r2SCAN gives Hf8Ni4As3P (Cm) a calculated density of 11.85 g cm⁻³, a ⟨dNN⟩ of 2.507 Å, a cell parameter a of 10.46 Å, a b lattice parameter of 7.262 Å, a unit cell dimension c of 7.591 Å and a lattice parameter β (conventional cell) of 111.2 degrees. r2SCAN gives Ba2Ag2Zn4GaPb (C2) a calculated density of 7.127 g cm⁻³, a ⟨dNN⟩ of 2.812 Å, a cell parameter a of 6.721 Å, a b lattice parameter of 10.54 Å, a unit cell dimension c of 6.770 Å and a lattice parameter β (conventional cell) of 90.56 degrees. HSE06+D3 predicts that Pd3NiS8 (R-3m) has a calculated density of 4.648 g cm⁻³, a ⟨dNN⟩ of 2.292 Å, a cell parameter a of 6.873 Å, a unit cell dimension c of 16.62 Å and an average distance between Pd and its 6 nearest neighbours of 2.358 Å. r2SCAN predicts that Sn7C (P-43m) has a calculated density of 5.884 g cm⁻³, a ⟨dNN⟩ of 2.506 Å, a cell parameter a of 6.196 Å, an average distance between Sn and its 4 nearest neighbours of 2.754 Å and an average distance between C and its 4 nearest neighbours of 2.313 Å. PBEsol predicts that Ba3SrSb4H4 (P1) has a calculated density of 5.140 g cm⁻³, a ⟨dNN⟩ of 2.232 Å, a cell parameter a of 5.380 Å, a b lattice parameter of 8.339 Å, a unit cell dimension c of 8.349 Å and an average distance between Ba and its 2 nearest neighbours of 3.013 Å. r2SCAN gives NbMo3Ir6Co6 (Imm2) a calculated density of 14.59 g cm⁻³, a ⟨dNN⟩ of 2.627 Å, a cell parameter a of 5.382 Å, a b lattice parameter of 8.567 Å, a unit cell dimension c of 9.321 Å and an average distance between Mo and its 12 nearest neighbours of 2.666 Å. HSE06 gives Fe3AlInSi3 (P-1) a calculated density of 6.494 g cm⁻³, a ⟨dNN⟩ of 2.303 Å, a cell parameter a of 4.566 Å, a b lattice parameter of 6.412 Å, a unit cell dimension c of 7.623 Å and an average distance between Al and its 13 nearest neighbours of 2.719 Å. r2SCAN gives LuScV3O8 (Cm) a calculated density of 5.681 g cm⁻³, a ⟨dNN⟩ of 1.989 Å, a cell parameter a of 10.75 Å, a b lattice parameter of 5.807 Å, a unit cell dimension c of 5.001 Å and a lattice parameter β (conventional cell) of 110.4 degrees. r2SCAN predicts that Sc8AsP5S2 (Immm) has a calculated density of 3.622 g cm⁻³, a ⟨dNN⟩ of 2.643 Å, a cell parameter a of 7.513 Å, a b lattice parameter of 7.513 Å, a unit cell dimension c of 10.62 Å and an average distance between As and its 6 nearest neighbours of 2.660 Å. r2SCAN predicts that Au2Bi2O2SeS (Imma) has a calculated density of 10.38 g cm⁻³, a ⟨dNN⟩ of 2.400 Å, a cell parameter a of 5.662 Å, a b lattice parameter of 5.691 Å, a unit cell dimension c of 18.96 Å and an average distance between S and its 2 nearest neighbours of 2.403 Å. r2SCAN+D3(BJ) gives HfTi3Br10I2 (Cm) (remark: doubtful) a calculated density of 4.613 g cm⁻³, a ⟨dNN⟩ of 2.613 Å, a cell parameter a of 14.22 Å, a b lattice parameter of 11.52 Å, a unit cell dimension c of 6.896 Å and a lattice parameter β (conventional cell) of 118.8 degrees. r2SCAN predicts that Pb8Se3S5 (P2/m) has a calculated density of 7.690 g cm⁻³, a ⟨dNN⟩ of 2.995 Å, a cell parameter a of 8.552 Å, a b lattice parameter of 6.073 Å, a unit cell dimension c of 9.551 Å and a lattice parameter β (conventional cell) of 116.6 degrees. HSE06 predicts that BaSr2Lu4O9 (R32) has a calculated density of 7.602 g cm⁻³, a ⟨dNN⟩ of 2.252 Å, a cell parameter a of 5.923 Å, a unit cell dimension c of 24.94 Å, an average distance between Ba and its 3 nearest neighbours of 2.609 Å and an average distance between Sr and its 3 nearest neighbours of 2.561 Å. r2SCAN predicts that HfTiTe2 (P-62m) has a calculated density of 8.877 g cm⁻³, a ⟨dNN⟩ of 2.843 Å, a cell parameter a of 6.458 Å, a unit cell dimension c of 7.482 Å, an average distance between Ti and its 6 nearest neighbours of 2.846 Å and an average distance between Hf and its 6 nearest neighbours of 2.857 Å. rev-vdW-DF2 predicts that Se3S5 (P1) has a calculated density of 3.200 g cm⁻³, a ⟨dNN⟩ of 2.102 Å, a cell parameter a of 5.258 Å, a b lattice parameter of 6.754 Å, a unit cell dimension c of 6.786 Å and an average distance between Se and its 2 nearest neighbours of 2.268 Å. HSE06 gives Nb2Co2SiGe (P-4m2) a calculated density of 7.657 g cm⁻³, a ⟨dNN⟩ of 2.419 Å, an average distance between Ge and its 4 nearest neighbours of 2.439 Å and an average distance between Si and its 4 nearest neighbours of 2.409 Å. r2SCAN predicts that Hf2Zr2CoRuSi4 (Cm) has a calculated density of 8.342 g cm⁻³, a ⟨dNN⟩ of 2.489 Å, a cell parameter a of 9.960 Å, a b lattice parameter of 3.905 Å, a unit cell dimension c of 9.438 Å and a lattice parameter β (conventional cell) of 118.3 degrees. r2SCAN gives PdCuAu6 (I4/mmm) a calculated density of 16.97 g cm⁻³, a ⟨dNN⟩ of 2.799 Å and an average distance between Au and its 12 nearest neighbours of 2.881 Å. r2SCAN gives Ba4In4As3P (Pm) a calculated density of 5.508 g cm⁻³, a ⟨dNN⟩ of 2.872 Å, a cell parameter a of 7.878 Å, a b lattice parameter of 5.063 Å, a unit cell dimension c of 9.558 Å and a lattice parameter β (conventional cell) of 90.49 degrees. HSE06 predicts that Ba8Pd4Te3S (C2/m) has a calculated density of 5.210 g cm⁻³, a ⟨dNN⟩ of 3.341 Å, a cell parameter a of 13.52 Å, a b lattice parameter of 13.52 Å, a unit cell dimension c of 9.552 Å and a lattice parameter β (conventional cell) of 134.9 degrees. r2SCAN predicts that MgPb7S8 (C2/m) has a calculated density of 7.010 g cm⁻³, a ⟨dNN⟩ of 2.813 Å, a cell parameter a of 27.20 Å, a b lattice parameter of 4.154 Å, a unit cell dimension c of 7.283 Å and a lattice parameter β (conventional cell) of 94.64 degrees. r2SCAN gives HfSc7As4 (I-42m) a calculated density of 5.522 g cm⁻³, a ⟨dNN⟩ of 2.783 Å, a cell parameter a of 5.655 Å, a unit cell dimension c of 14.91 Å, an average distance between Sc and its 5 nearest neighbours of 2.850 Å and an average distance between Hf and its 5 nearest neighbours of 2.836 Å. r2SCAN gives Sc6Te3S2 (C2) a calculated density of 4.611 g cm⁻³, a ⟨dNN⟩ of 2.639 Å, a cell parameter a of 6.778 Å, a b lattice parameter of 11.64 Å, a unit cell dimension c of 6.953 Å and a lattice parameter β (conventional cell) of 109.8 degrees. PBEsol predicts that Mo4Cr3WMn4Al4 (P-43m) has a calculated density of 8.310 g cm⁻³, a ⟨dNN⟩ of 2.553 Å, a cell parameter a of 5.945 Å, an average distance between Cr and its 8 nearest neighbours of 2.561 Å and an average distance between W and its 8 nearest neighbours of 2.614 Å.